Hf₃TiIn (Cmcm) by PET-OMAD-S (machine-learned potential) → volume 20.5 Å³ per atom
CsRbNa2S2 (P4mm) by r²SCAN → volume 29.1 Å³ per atom